Mg2Zn2SSe3 (P3m1, #156), uniaxially strained by +2% along [11-20], zero transverse strain by r2SCAN => computed minimum vertical band gap 2.056 eV